HSE06 gives LiZn5F12 (Cmmm, no. 65) a magnitude of the largest Zn magnetic moment within atomic spheres of 0.11 μ_B and a magnitude of the largest F magnetic moment within atomic spheres of 0.11 μ_B. HSE06 gives Ni2GeS3 (Cc, no. 9) a magnitude of the largest Ni magnetic moment within atomic spheres of 0.90 μ_B. HSE06 gives K3MoCl6 (P21/c) a magnitude of the largest Mo magnetic moment within atomic spheres of 2.13 μ_B. HSE06 gives K3VF6 (C2/m, no. 12) a magnitude of the largest V magnetic moment within atomic spheres of 1.55 μ_B.